HSE06 run on O vacancy near the interface of nitrided SiO2 on Si0.75Ge0.25(110) strained to Si, 3.4 Å deep in the a-SiO2 layer measured from interface 1, bonded to 2 Si (remark: one site in one model; this method missed its lab check) finished: one third of the trace of the 29Si hyperfine tensor A, atom with the most spin, charge state +1 = -1208.8 MHz
HSE06 run on a Si vacancy near the interface of pseudomorphic Si0.5Ge0.5 on Si(001), 7.5 Å into the Si from interface 1, at a site bonded to 4 Si (remark: one site in one model; this method missed its lab check) finished: one third of the trace of the 29Si hyperfine tensor A, atom with the most spin, charge state +1 = -287.7 MHz
HSE06 run on oxygen vacancy (V_O) in the vicinity of the HfSiO4/Si(001) interface, 7.4 Å into amorphous HfSiO4 from interface 2, the lower Si(001) face against HfSiO4, site bonded to 1 Hf + 1 Si (remark: one site in one model; this method missed its lab check) finished: one third of the trace of the 29Si hyperfine tensor A, atom with the most spin, charge state +1 = -995.5 MHz
HSE06 run on an O vacancy near the interface of SiO2 on Si3N4 (model 2), 3.2 Å into the amorphous SiO2 from interface 1, at a site bonded to 2 Si (remark: one site in one model; this method missed its lab check) finished: one third of the trace of the 29Si hyperfine tensor A, atom with the most spin, charge state +1 = -494.7 MHz
HSE06 run on an O vacancy near the interface of SiO2 on the polar faces of Al0.25Ga0.75N, 2.7 Å into the amorphous SiO2 from interface 2, the N face, (000-1), of Al0.25Ga0.75N against SiO2, at a site bonded to 2 Si (remark: one site in one model; this method missed its lab check) finished: one third of the trace of the 29Si hyperfine tensor A, atom with the most spin, charge state +1 = -1164.4 MHz
HSE06 run on an O vacancy with added F near the interface of HfO2 on Si(001), 1.1 Å into the amorphous HfO2 from interface 1, the upper (001) face of Si against HfO2 (remark: one site in one model; this method missed its lab check) finished: one third of the trace of the 29Si hyperfine tensor A, atom with the most spin, charge state 0 = -310.0 MHz
HSE06 run on missing Si atom near the interface of SiO2 with Si(001) (model 3), site with 4 bonded Si neighbours, 3.4 Å into Si from interface 1 (remark: one site in one model; this method missed its lab check) finished: one third of the trace of the 29Si hyperfine tensor A, atom with the most spin, charge state -1 = -407.8 MHz
HSE06 run on a C vacancy near the interface of SiO2 on 4H-SiC(1-100), 3.7 Å into the 4H-SiC from interface 1, at a site bonded to 4 Si (remark: one site in one model; this method missed its lab check) finished: one third of the trace of the 29Si hyperfine tensor A, atom with the most spin, charge state -1 = -313.1 MHz
HSE06 run on O vacancy with added NH near the interface of SiO2 on Si0.5Ge0.5(001) strained to Si, 0.3 Å from interface 1 on the Si0.5Ge0.5 side (remark: one site in one model; the passivant doesn't stay bonded at the defect; its rebonding leaves an atom further out short of a bond; this method missed its lab check) finished: one third of the trace of the 29Si hyperfine tensor A, atom with the most spin, charge state -1 = -253.0 MHz
HSE06 run on a Si vacancy near the interface of Al2O3 on Si(001), 4.6 Å into the Si from interface 1, the upper (001) face of Si against Al2O3, at a site bonded to 4 Si (remark: one site in one model; this method missed its lab check) finished: one third of the trace of the 29Si hyperfine tensor A, atom with the most spin, charge state -1 = -425.8 MHz
HSE06 run on nitrogen vacancy (V_N) in the vicinity of the Si3N4/Si(111) interface, 2.4 Å deep in the a-Si3N4 layer measured from interface 1, bonded to 3 Si (remark: one site in one model; this method missed its lab check) finished: one third of the trace of the 29Si hyperfine tensor A, atom with the most spin, charge state 0 = -690.7 MHz